First-principles data

- Fe5F14 [P-1]: r2SCAN+U density 3.79 g/cm³, energy above competing phases 34 meV/atom
- LiLuO2 [R-3m]: r2SCAN meta-GGA density 7.65 g/cm³, energy above competing phases 76 meV/atom